Calculated properties

hydroxylated m-HfO2(-111) (2.3 terminal + 2.3 bridging OH nm⁻²) after 3.1 nm⁻² OH → Cl exchanges, one impact of a neutral 25 eV Ar atom, perpendicular impact, aimed 0.33 Å laterally from a Hf atom 1.4 Å beneath the top and 1.66 Å from an O atom 0.9 Å beneath the top, 0 K slab, at the instant of greatest force on the projectile by r²SCAN (remark: not checked against measurements; one trajectory, not a mean) → potential energy relative to the slab at rest and the projectile at infinity 20.58 eV
α-quartz SiO2(0001) with 9.7 geminal silanols per nm², after 9.7 exchanges per nm² of OH for F, one impact of a neutral 25 eV Ar atom, incident along the normal, aimed at a point 0.1 Å from the highest Si atom, on a line that passes 0.91 Å from F 1.3 Å above the top and 0.10 Å from Si at the top, slab at 0 K, at the moment of the greatest force on the projectile by r2SCAN+rVV10 on r2SCAN geometries (remark: not checked against measurements; one trajectory, not a mean) → potential energy relative to the slab at rest and the projectile at infinity 6.66 eV
bare Mo(110), one impact of a neutral 25 eV Ne atom, incident along the normal, on a line that passes 0.87 Å from Mo at the top and 0.84 Å from Mo 2.1 Å below the top, slab at 0 K, at the moment of the greatest force on the projectile by PBEsol on r2SCAN geometries (remark: not checked against measurements; one trajectory, not a mean) → potential energy relative to the slab at rest and the projectile at infinity 15.27 eV
Br-terminated Si(100)-(2×1) (one Br per dimer atom), one impact of a neutral 25 eV He atom, incident along the surface normal, aim point 0.1 Å from the topmost Si, trajectory 0.77 Å from Br (2.1 Å above the top) and 0.10 Å from a top Si, T = 0 K, at peak force on the projectile by PBEsol on r2SCAN geometries (remark: not checked against measurements; one trajectory, not a mean) → potential energy relative to the slab at rest and the projectile at infinity 13.58 eV